DFT results

crystal  space group  case  method  G-modulus [GPa]  Young's modulus [GPa]
ordered Hf$_{0.5}$Ti$_{0.5}$Ru  No. 225  -  r2SCAN  107  277
CuBF$_{5}$  No. 14  -  r2SCAN+U+rVV10  15  36
Pt$_{2}$CdCuO$_{6}$  No. 65  -  r2SCAN+rVV10  63  172
Sc3Te2Se  R-3m  -  r2SCAN  42  106
SrSeF  No. 12  -  r2SCAN+U  23  58
AlY$_{3}$C$_{3}$  No. 62  -  r2SCAN  55  143
ScTi4N5  I4/mmm  -  r2SCAN  194  471
anhydrous lithium hydroxide  No. 129  -  r2SCAN+rVV10  12  32
MgTiSb2O8  Cmm2  -  r2SCAN  106  268
BaZn$_{2}$As$_{2}$O$_{8}$  No. 148  -  r2SCAN  39  98
Cu$_{7}$Ni  No. 225  -  r2SCAN  64  170
Mg5Ga6O14  Pmma  -  r2SCAN  97  246
Pt$_{2}$NiCdO$_{6}$  No. 65  -  r2SCAN+U  77  206
Hf$_{2}$B$_{2}$N  No. 187  -  r2SCAN  202  482
Al$_{16}$Sb$_{15}$Te  No. 217  -  r2SCAN  21  56
TiYO$_{3}$  No. 9  -  r2SCAN+U  73  188
In$_{2}$CuLiTe$_{4}$  No. 82  -  r2SCAN+rVV10  16  42
Sn$_{2}$HfSe$_{4}$  No. 55  -  r2SCAN+rVV10  12  30
Ge$_{31}$Si  No. 111  -  r2SCAN  56  133
GaCuGeSiAs$_{4}$  No. 82  -  r2SCAN  48  120
lanthanum heptatantalate  No. 188  nonmagnetic calculation  r2SCAN  36.1  102
Zr2Co2SnTe  P-4m2  -  r2SCAN+rVV10  84  212
SnGa$_{2}$Tc  No. 64  -  r2SCAN+rVV10  29  78
Ti$_{4}$AlN$_{5}$  No. 156  -  r2SCAN  175  433